crystal; case; method; remark; result
gaseous HfCl3(NHtBu); name: (tert-butylamido)trichlorohafnium; ωB97X-D3(BJ); -; "Hirshfeld charge on the Hf atom 0.66 e; least positive Hirshfeld charge on one Cl atom -0.21 e; most positive Hirshfeld charge on one Cl atom -0.19 e; Hirshfeld charge on the tert-butylamido ligand -0.05 e"
Hf(NH2)I2 on Hf/N-terminated HfN(100); -; rev-vdW-DF2; this method missed its lab check; formation energy (against Hf(s), HI(g), NH3(g) and H2(g)) -5.93 eV
gaseous ZnCl(OCH2CF3)⁻; doublet, anion of: chloro(2,2,2-trifluoroethoxo)zinc; ωB97X-D3(BJ); -; "Zn-Cl distance 2.292 Å; Zn-O distance 1.916 Å; Cl-Zn-O angle 112 degrees"
Mo(CH2CHCH2)Cp(CO)2 adsorbed on Mo(321); -; r2SCAN+rVV10//rev-vdW-DF2; "the same calculation in rev-vdW-DF2 missed its lab check on binding energies; some starts fell apart, so it may be short-lived"; "harmonic free energy of adsorption at 10 Pa (200 °C) -4.97 eV; harmonic free energy of adsorption at 10 Pa (300 °C) -4.62 eV; harmonic free energy of adsorption at 10 Pa (400 °C) -4.29 eV"